Calculations on Hf6TeSe3 [Amm2] with r2SCAN+rVV10 yield a density of states within about 0.2 eV of the Fermi level of 0.319 states/eV per atom. Calculations on ScTiMn4 [F-43m] (-3% biaxial strain in the (111) plane) with PBEsol yield a density of states within about 0.2 eV of the Fermi level of 1.186 states/eV per atom, a spin polarisation near the Fermi level of 23.70 %, a largest spin moment on one atom of 0.943 μB, an energy relative to the unstrained cell of 19.46 meV/atom and a mean in-plane stress, positive in tension of -8.985 GPa. Calculations on FeTa₅ [Cmmm] with SCAN+rVV10 yield a density of states within about 0.2 eV of the Fermi level of 0.689 states/eV per atom. With HISS, we obtain for CaMgAu2 [P4/mmm] (+2.4% shear strain between [100] and [001]) a density of states within about 0.2 eV of the Fermi level of 0.333 states/eV per atom, a mean Fermi velocity of 9.304 10⁵ m/s, an energy relative to the unstrained cell of 0.984 meV/atom and a shear stress of 0.619 GPa. With HSE06, we obtain for Pd₃Hf [Pm3̄m] a density of states within about 0.2 eV of the Fermi level of 0.111 states/eV per atom. With BEEF-vdW, we obtain for NiIrW₂ [Pmm2] (-3% uniaxial strain along [100]) a density of states within about 0.2 eV of the Fermi level of 0.689 states/eV per atom, a mean Fermi velocity of 4.099 10⁵ m/s, an energy relative to the unstrained cell of 19.85 meV/atom and a uniaxial stress, positive in tension of -15.11 GPa. Calculations on Zr₃Te₅Se [R3] (on the lattice of Pt3Te5Se) with LDA yield a density of states within about 0.2 eV of the Fermi level of 0.393 states/eV per atom. With LDA, we obtain for Pt₃SeS₃Te₂ [P3m1] a density of states within about 0.2 eV of the Fermi level of 0.371 states/eV per atom. With LDA, we obtain for MgZn8 [I4/mmm] a density of states within about 0.2 eV of the Fermi level of 0.301 states/eV per atom. With LDA, we obtain for LaBa₃ [Pmm2] a density of states within about 0.2 eV of the Fermi level of 1.744 states/eV per atom. Calculations on Ir2InSn [P4/mmm] with HSE06 yield a density of states within about 0.2 eV of the Fermi level of 0.210 states/eV per atom, a shear modulus (Hill average) of 62.19 GPa, a Young's modulus (Hill average) of 169.5 GPa, an elastic constant C11 of 273.4 GPa, an elastic constant C12 of 171.2 GPa and an elastic constant C13 of 162.1 GPa. Calculations on TiCu2Ga [F-43m] with HISS yield a density of states within about 0.2 eV of the Fermi level of 0.397 states/eV per atom and a mean Fermi velocity of 5.024 10⁵ m/s. Calculations on SnCoLa₂ [R3m] with r2SCAN+rVV10 (remark: doubtful: the average over energy may be far from the value at the Fermi level itself, and can even change the other way) yield a density of states within about 0.2 eV of the Fermi level of 0.869 states/eV per atom. Calculations on HfZrN₂ [R3̄m] (on the lattice of YHfN2) with SCAN+rVV10 yield a density of states within about 0.2 eV of the Fermi level of 0.327 states/eV per atom and a mean Fermi velocity of 7.491 10⁵ m/s. With r2SCAN, we obtain for In₂Ni₆C [Fm3̄m] a density of states within about 0.2 eV of the Fermi level of 0.634 states/eV per atom. With PBEsol+SOC, we obtain for TaTiGe₂ [Pmmm] a density of states within about 0.2 eV of the Fermi level of 0.557 states/eV per atom and a mean Fermi velocity of 4.939 10⁵ m/s.